{"compound": "TiAl2", "space_group": "I41/amd", "method": "DFT-r2SCAN", "remark": "metallic, and in good metals electrons carry most of the heat", "electron thermal conductivity ke at 300 K (WF law) [W/m-K]": 43, "Pugh ratio (K/G)": 1.31, "longitudinal wave velocity [km/s]": 8.14, "sound velocity vT (shear mode) [km/s]": 5.01, "average sound speed v_avg [km/s]": 5.53, "characteristic Debye temperature Θ [K]": 657, "amorphous limit of the lattice thermal conductivity [W/m-K]": 1.6}
{"compound": "Mn4CoAl5", "space_group": "P4/mmm", "method": "DFT-r2SCAN", "remark": "metallic, and in good metals electrons carry most of the heat", "Wiedemann–Franz estimate of the electron thermal conductivity in PBEsol at 300 K [W/m-K]": 39, "Pugh ratio (K/G)": 1.18, "longitudinal wave velocity [km/s]": 6.38, "sound velocity vT (shear mode) [km/s]": 4.02, "average sound speed v_avg [km/s]": 4.42, "characteristic Debye temperature Θ [K]": 555, "amorphous limit of the lattice thermal conductivity [W/m-K]": 1.4}
{"compound": "La2Sc2Ge2N", "space_group": "I4/mmm", "method": "DFT-r2SCAN", "remark": "metallic, and in good metals electrons carry most of the heat", "electron thermal conductivity ke at 300 K (WF law) [W/m-K]": 4.3, "Pugh ratio (K/G)": 1.45, "longitudinal wave velocity [km/s]": 5.34, "sound velocity vT (shear mode) [km/s]": 3.20, "average sound speed v_avg [km/s]": 3.54, "characteristic Debye temperature Θ [K]": 376, "amorphous limit of the lattice thermal conductivity [W/m-K]": 0.83}
{"compound": "La2PdCu3", "space_group": "Fmmm", "method": "DFT-r2SCAN", "remark": "metallic, and in good metals electrons carry most of the heat", "electron thermal conductivity ke at 300 K (WF law) [W/m-K]": 20, "Pugh ratio (K/G)": 5.19, "longitudinal wave velocity [km/s]": 3.59, "sound velocity vT (shear mode) [km/s]": 1.41, "average sound speed v_avg [km/s]": 1.59, "characteristic Debye temperature Θ [K]": 172, "amorphous limit of the lattice thermal conductivity [W/m-K]": 0.47}
{"compound": "V3B4", "space_group": "Immm", "method": "DFT-r2SCAN", "remark": "metallic, and in good metals electrons carry most of the heat", "electron thermal conductivity ke at 300 K (WF law) [W/m-K]": 72, "Pugh ratio (K/G)": 1.18, "longitudinal wave velocity [km/s]": 10.6, "sound velocity vT (shear mode) [km/s]": 6.72, "average sound speed v_avg [km/s]": 7.39, "characteristic Debye temperature Θ [K]": 1082, "amorphous limit of the lattice thermal conductivity [W/m-K]": 3.2}
{"compound": "NiAs-type CrTe", "method": "DFT-r2SCAN", "remark": "metallic, and in good metals electrons carry most of the heat", "Wiedemann–Franz estimate of the electron thermal conductivity in PBEsol at 300 K [W/m-K]": 22, "Pugh ratio (K/G)": 3.22, "longitudinal wave velocity [km/s]": 3.84, "sound velocity vT (shear mode) [km/s]": 1.80, "average sound speed v_avg [km/s]": 2.03, "characteristic Debye temperature Θ [K]": 210, "amorphous limit of the lattice thermal conductivity [W/m-K]": 0.50}
{"compound": "ordered Mg0.5Zn0.5Hf0.5Zr0.5", "space_group": "P4mm", "method": "DFT-r2SCAN", "remark": "metallic, and in good metals electrons carry most of the heat", "electron thermal conductivity ke at 300 K (WF law) [W/m-K]": 19, "Pugh ratio (K/G)": 1.96, "longitudinal wave velocity [km/s]": 4.30, "sound velocity vT (shear mode) [km/s]": 2.37, "average sound speed v_avg [km/s]": 2.64, "characteristic Debye temperature Θ [K]": 289, "amorphous limit of the lattice thermal conductivity [W/m-K]": 0.68}
{"compound": "SrMgZn2Ga", "space_group": "Imm2", "method": "DFT-r2SCAN", "remark": "metallic, and in good metals electrons carry most of the heat", "electron thermal conductivity ke at 300 K (WF law) [W/m-K]": 38, "Pugh ratio (K/G)": 1.98, "longitudinal wave velocity [km/s]": 4.14, "sound velocity vT (shear mode) [km/s]": 2.28, "average sound speed v_avg [km/s]": 2.54, "characteristic Debye temperature Θ [K]": 270, "amorphous limit of the lattice thermal conductivity [W/m-K]": 0.62}
{"compound": "Hf4AlP", "space_group": "I422", "method": "DFT-r2SCAN", "remark": "metallic, and in good metals electrons carry most of the heat", "electron thermal conductivity ke at 300 K (WF law) [W/m-K]": 23, "Pugh ratio (K/G)": 1.48, "longitudinal wave velocity [km/s]": 4.82, "sound velocity vT (shear mode) [km/s]": 2.87, "average sound speed v_avg [km/s]": 3.18, "characteristic Debye temperature Θ [K]": 357, "amorphous limit of the lattice thermal conductivity [W/m-K]": 0.83}
{"compound": "MnFe5Al6", "space_group": "Cmmm", "method": "DFT-r2SCAN", "remark": "metallic, and in good metals electrons carry most of the heat", "Wiedemann–Franz estimate of the electron thermal conductivity in PBEsol at 300 K [W/m-K]": 17, "Pugh ratio (K/G)": 1.95, "longitudinal wave velocity [km/s]": 6.51, "sound velocity vT (shear mode) [km/s]": 3.59, "average sound speed v_avg [km/s]": 4.00, "characteristic Debye temperature Θ [K]": 507, "amorphous limit of the lattice thermal conductivity [W/m-K]": 1.4}
{"compound": "Ba2Au", "space_group": "P-3m1", "method": "r2SCAN+rVV10", "remark": "metallic, and in good metals electrons carry most of the heat", "electronic part of the thermal conductivity (WF law, r2SCAN, 300 K) [W/m-K]": 21, "Pugh ratio (K/G)": 2.30, "longitudinal wave velocity [km/s]": 2.00, "sound velocity vT (shear mode) [km/s]": 1.05, "average sound speed v_avg [km/s]": 1.17, "characteristic Debye temperature Θ [K]": 96, "amorphous limit of the lattice thermal conductivity [W/m-K]": 0.17}
{"compound": "Ti3S4", "space_group": "P63/m", "method": "DFT-r2SCAN", "remark": "metallic, and in good metals electrons carry most of the heat", "electron thermal conductivity ke at 300 K (WF law) [W/m-K]": 10, "Pugh ratio (K/G)": 1.44, "longitudinal wave velocity [km/s]": 6.70, "sound velocity vT (shear mode) [km/s]": 4.02, "average sound speed v_avg [km/s]": 4.45, "characteristic Debye temperature Θ [K]": 497, "amorphous limit of the lattice thermal conductivity [W/m-K]": 1.2}